Calculated properties

Q: What does rev-vdW-DF2//r2SCAN+rVV10 give for the etch step (*O)2SiF2 + HF(g) + HF(g) → (*O)SiF3 + *OH + HF(g) (HF breaking the Si-O back bond, with a second HF as the proton's relay; once the site has reacted with 1 HF) on α-cristobalite SiO2(101) with 4.9 single silanols per nm² (1.63 nm² cell) (remark: r2SCAN+rVV10 missed its lab check on barriers; a higher saddle may lie on the way)?
A: The activation barrier relative to the adsorbed state is 1.49 eV, the transition state energy with respect to the separated reactants is 0.19 eV and the energy barrier of the back reaction from the adsorbed products is 0.96 eV.

Task: estimate the ωB97M-V//r2SCAN+rVV10 with a CCSD(T) cluster correction result for the etch step (*Si)GeH2F + HF(g) → *SiH + GeH2F2(g) (HF breaking the last Ge-Si back bond) on Si(111) covered by 1 ML H (one per top Si atom) (1.15 nm² slab cell) (remark: r2SCAN+rVV10 missed its lab check on barriers).
Answer: activation barrier relative to the adsorbed state 2.15 eV, transition state energy with respect to the separated reactants 1.77 eV and energy barrier of the back reaction from the adsorbed products 2.05 eV